DFT results

When Mg5ZnSi2O10 in C2/m is calculated with rigid-ion Morse (force field) (remark: doubtful: the cell and its end members may not have kept one structure), the energy of mixing from Zn3SiO5 and Mg3SiO5 in the P4/nmm structure is 3.153 meV/atom.